Calculations on Co2Cr3O8 (space group P6_3mc, no. 186) with r2SCAN yield a total magnetic moment per atom of 0.31 μB per atom.
Calculations on PtNi2 (space group I4/mmm, no. 139) (+1.6% uniaxial strain parallel to [110]) with PBE yield a total magnetic moment per atom of 0.55 μB per atom.